Simulation summary

Compound & Space group & Method & Remark & Result \\
\hline
monoclinic InTi$_3$N$_5$ & P2/m & DFT-r2SCAN & - & volume 14.3 Å3/atom \\
Sc4ZrN2 & P3m1 & DFT-r2SCAN & - & volume 16.8 Å3/atom \\
monoclinic TaRh$_3$Ge$_3$ & Pm & DFT-r2SCAN & - & net magnetization 0.00 Bohr magnetons per atom \\
ZnVN2 & Pna21 & r2SCANh & - & volume 11.5 Å3/atom \\
orthorhombic LiCaP & Pnma & DFT-r2SCAN & - & calculated lowest direct bandgap 1.68 eV \\
orthorhombic CoSn$_4$ & Ccce & DFT-r2SCAN & the magnetic order is undecided & largest local moment 0.50 Bohr magnetons; saturation magnetization 0.00 T; magnitude of the spin polarisation of the Fermi-level density of states 0.00 %; ferromagnetic stabilization energy relative to the lowest competing magnetic order -2 meV per magnetic atom \\
monoclinic MoNi$_2$ZnP$_3$ & Pm & r2SCAN+rVV10 & - & E$_{form}$ -0.41 eV/atom \\
LuNiO3 & Pnma & DFT-r2SCAN & - & net magnetization 0.20 Bohr magnetons per atom \\
orthorhombic WNiCu$_2$ & Pmmn & DFT-r2SCAN & - & volume 12.2 Å3/atom \\
tetragonal GeTaS$_4$ & I$\bar{4}$2m & r2SCAN+rVV10 & - & net magnetization 0.00 Bohr magnetons per atom \\
orthorhombic Na$_2$ZnSn & Cmcm & DFT-r2SCAN & - & K$_0$ 22 GPa \\
orthorhombic CuMn$_2$Cr$_2$VS$_8$ & Imm2 & DFT-r2SCAN & - & volume 17.9 Å3/atom \\
rhombohedral NiB$_8$ & R$\bar{3}$m & DFT-r2SCAN & - & net magnetization 0.00 Bohr magnetons per atom \\
monoclinic MgRu$_5$ & Pm & DFT-r2SCAN & - & E$_{form}$ 0.03 eV/atom \\
Co2In2Si3 & R-3m & DFT-r2SCAN & - & ρ 6.39 g/cm3; formation energy with respect to competing phases 171 meV per atom; crystal binding energy relative to isolated atoms 4.17 eV/atom; electronic DOS g(E$_F$) 0.39 per eV per atom \\
monoclinic AgGaTeI$_2$ & Cm & r2SCAN+rVV10 & - & shear elastic modulus 10 GPa; tensile modulus 27 GPa \\